Computed values

BH2(ads) on Ru(0001) with an initial acetylacetonate coverage of 2.5 per nm², 1.59 nm² cell, acac: acetylacetonate by rev-vdW-DF2 => net Bader charge of the adsorbate -0.17 e, work-function difference between the surface with and without the adsorbate 0.03 eV, upper end of the adsorbate's harmonic vibrational spectrum 2487 cm^-1
AlH3(N(CH3)3) adsorbed on Mo(110) precovered with 5.3 Br per nm², 1.12 nm² cell by rev-vdW-DF2 (remark: the layer rearranges into a higher form than its reference, and a lower one may exist; it may split as it lands) => net Bader charge of the adsorbate 0.07 e, work-function difference between the surface with and without the adsorbate -1.34 eV, upper end of the adsorbate's harmonic vibrational spectrum 3047 cm^-1
Ta(OEt)5 adsorbed on α-cristobalite SiO2(101) with 4.9 single silanols per nm², non-dissociative adsorption, θ = 0.61 nm⁻² by r2SCAN+rVV10 => net Bader charge of the adsorbate 0.08 e, vacuum level shift ΔE_vac due to adsorption -0.50 eV
MeCp adsorbed on Rh(111) by rev-vdW-DF2 => net Bader charge of the adsorbate -0.12 e, work function change upon adsorption at one adsorbate per 1.01 nm² -1.01 eV, upper end of the adsorbate's harmonic vibrational spectrum 3082 cm^-1